Calculated properties

zinc dicyanamide (Pnma, No. 62)
functional: r2SCAN+rVV10 shifted to the HSE06 gap
long-wavelength limit of the optical refractive index n∞: 1.74
optical permittivity ε_opt: 3.02
real refractive index (589 nm): 1.77
birefringence Δn at long wavelengths: 0.346
589 nm birefringence: 0.375
reciprocal dispersive power: 31
experimental value: Zn(N(CN)2)2 (phase not stated): refractive index = 1.698 (single crystal, at 589 nm, middle principal value)

HgMnTeO₆ (P312, No. 149)
functional: r2SCAN+U
effective mass of holes in the a–b plane: 3.0 m0
m*h,∥c: 0.80 m0

cesium hexafluorozirconate (P3̄m1, No. 164)
functional: r2SCAN shifted to the HSE06 gap
long-wavelength limit of the optical refractive index n∞: 1.51
optical permittivity ε_opt: 2.28
real refractive index (589 nm): 1.52
birefringence Δn at long wavelengths: 0.017
589 nm birefringence: 0.018
reciprocal dispersive power: 84

MgZr3PdPt2In2 (Amm2)
functional: r2SCAN
E_f: -0.83 eV atom⁻¹

C10H14MnN8O2 (P-1)
functional: r2SCAN+rVV10
shortest C–H bond length: 1.09 Å
shortest C–N bond length: 1.17 Å
shortest C–O bond length: 1.25 Å
shortest Mn–N bond length: 2.17 Å

CuTaNbS₄ (P3m1, No. 156)
functional: r2SCAN+rVV10
ρλ along the worst axis: 938 ×10⁻¹⁶ Ω m²

NiIn₂TiO₆ (R3, No. 146)
functional: r2SCAN+U
cell volume per atom: 11.3 A^3/atom

Co₅RhPt₂ (I4mm, No. 107)
functional: r2SCAN
site-resolved magnetic moment (Rh): 0.94 Bohr magnetons
site-resolved magnetic moment (Pt): 0.39 Bohr magnetons

Rb₂HfBr₂Cl₄ (I4/mmm, No. 139)
functional: r2SCAN+rVV10
effective mass of holes in the a–b plane: 2.5 m0
m*h,∥c: 0.96 m0

Sr₃MgIn (Cmcm, No. 63)
functional: r2SCAN
5s orbital population per In atom (occupied states): 1.7
centre of gravity of the occupied In 5s states with respect to the Fermi energy: -5.01 eV
5p orbital population per In atom (occupied states): 3.6
centre of gravity of the occupied In 5p states with respect to the Fermi energy: -0.97 eV

Rb₃KAg₂As₂ (Pm, No. 6)
functional: r2SCAN+rVV10
average QTAIM atomic volume of Rb: 29.0 Å³
average QTAIM atomic volume of K: 23.5 Å³
average QTAIM atomic volume of Ag: 30.3 Å³
average QTAIM atomic volume of As: 39.7 Å³

Na₄Ni₇(PO₄)₆ (Cm, No. 8)
functional: r2SCAN+U
maximum sphere-projected spin moment: 1.72 Bohr magnetons

Cs₂MnI₂Br₄ (I4/mmm, No. 139)
functional: r2SCAN+U+rVV10
energy above the convex hull: 109 meV atom⁻¹
density: 4.67 g/cm3
E_form (SOC): -1.275 eV atom⁻¹

ScHfIn₂ (P4/mmm, No. 123)
functional: r2SCAN
E_f: -0.41 eV atom⁻¹

C32H20Cl4Cu2N2O8 (C2/m)
functional: r2SCAN+rVV10
2p orbital population per N atom (occupied states): 3.2
occupied N 2p band center relative to the valence band maximum: -4.76 eV
1s orbital population per H atom (occupied states): 0.7
occupied H 1s band center relative to the valence band maximum: -6.34 eV
3d orbital population per Cu atom (occupied states): 9.2
occupied Cu 3d band center relative to the valence band maximum: -2.37 eV

CsZnUSe₃ (Cmcm, No. 63)
functional: r2SCAN+rVV10
Zn quadrupolar coupling constant CQ (absolute value): 12.0 MHz
frequency of the uppermost Zn NQR line: 3.57 MHz

strontium pyroniobate (C2/m, No. 12)
functional: r2SCAN
elastic tensor component C46: 13.9 GPa

Cs₄PaU₃S₁₂ (Im3̄m, No. 229)
functional: r2SCAN+rVV10
electron DOS effective mass: 7.4 m0
Nc at 300 K: 5e+20 per cm³
energy offset of the next same-spin conduction band: 0.00 eV
effective mass of holes: 0.63 m0
DOS effective mass m*_DOS (holes): 2.9 m0
effective DOS Nv (T = 300 K): 1.3e+20 per cm³

Ag₃AsSe₄ (P4̄3m, No. 215)
functional: r2SCAN+rVV10
4d orbital population per Ag atom (occupied states): 9.8
centre of gravity of the occupied Ag 4d states with respect to the Fermi energy: -3.69 eV
4s orbital population per As atom (occupied states): 1.6
centre of gravity of the occupied As 4s states with respect to the Fermi energy: -12.59 eV
4p orbital population per As atom (occupied states): 2.8
4p orbital population per Se atom (occupied states): 4.6

ScMgAu₂Si₂ (P6̄m2, No. 187)
functional: r2SCAN
absorption cross section per unit volume of a small sphere in water from 400 to 700 nm: 10 μm²/μm³
absorption cross section per unit volume of a small sphere in water from 700 to 1350 nm: 7.6 μm²/μm³

NaIn₂VCl₆ (Pnnm, No. 58)
functional: r2SCAN+U+rVV10
average spin moment per V atom including induced moments: 2 Bohr magnetons

VRhIrZn (F-43m)
functional: r2SCAN
average QTAIM atomic volume of V: 8.9 Å³
average QTAIM atomic volume of Rh: 16.0 Å³
average QTAIM atomic volume of Ir: 19.0 Å³
average QTAIM atomic volume of Zn: 10.1 Å³

K3AcBr6 (P21/c)
functional: r2SCAN+rVV10
energy above the convex hull: 58 meV atom⁻¹
cohesive energy per atom: 3.65 eV atom⁻¹
density: 3.66 g/cm3
E_form (SOC): -2.098 eV atom⁻¹

Ba2Pd6InSi (R-3m)
functional: r2SCAN
Vzz at the Ba nucleus: -2.67 ×10²¹ V/m²
EFG asymmetry parameter η at the Ba site: 0.00
Ba quadrupolar coupling constant CQ (absolute value): 15.2 MHz
frequency of the uppermost Ba NQR line: 7.60 MHz
Vzz at the Pd nucleus: 8.99 ×10²¹ V/m²
EFG asymmetry parameter η at the Pd site: 0.79

Zn₂InSb₂ (I4/mmm, No. 139)
functional: r2SCAN+rVV10
centre of gravity of the occupied Sb 5s states with respect to the Fermi energy: -9.16 eV
5p orbital population per Sb atom (occupied states): 3.9
centre of gravity of the occupied Sb 5p states with respect to the Fermi energy: -2.79 eV

aluminium chloride (R3̄, No. 148)
functional: r2SCAN+rVV10
electron DOS effective mass: 1.3 m0
Nc at 300 K: 3.7e+19 per cm³
energy separation between the two lowest conduction bands: 0.83 eV
effective mass of holes: 4.3 m0
DOS effective mass m*_DOS (holes): 18 m0
effective DOS Nv (T = 300 K): 1.8e+21 per cm³

LaSc₂S₄ (Cmcm, No. 63)
functional: r2SCAN
CIELAB lightness: 48
CIELAB red-green coordinate a*: -3
CIELAB b*: -11
CIE 1976 a,b chroma: 11

Ba₇Ir(BO₃)₆ (R3̄, No. 148)
functional: r2SCAN
avg. Bader charge (Ba): 1.63 e
avg. Bader charge (Ir): 1.81 e
avg. Bader charge (B): 2.39 e
avg. Bader charge (O): -1.53 e

CsHgCl₂ (I4/mmm, No. 139)
functional: r2SCAN+rVV10
mercury 5d density of states at the Fermi energy per eV per mercury atom: 0.001
chlorine 3p density of states at the Fermi energy per eV per chlorine atom: 0.005

NbVGaC (P6₃mc, No. 186)
functional: r2SCAN
4p orbital population per Ga atom (occupied states): 2.2
centre of gravity of the occupied Ga 4p states with respect to the Fermi energy: -3.17 eV
2p orbital population per C atom (occupied states): 3.2
centre of gravity of the occupied C 2p states with respect to the Fermi energy: -4.64 eV

C10H9CuN3O6PV (P-1)
functional: r2SCAN+rVV10
cell volume per atom: 10.0 A^3/atom

Sr₂CuAu (P2₁/m, No. 11)
functional: r2SCAN
imaginary part of the interband dielectric function at 0.5 eV: 19
imaginary part of the interband dielectric function at 0.75 eV: 36
imaginary part of the interband dielectric function at 1 eV: 28
imaginary part of the interband dielectric function at 1.25 eV: 15
imaginary part of the interband dielectric function at 1.5 eV: 12
imaginary part of the interband dielectric function at 2 eV: 12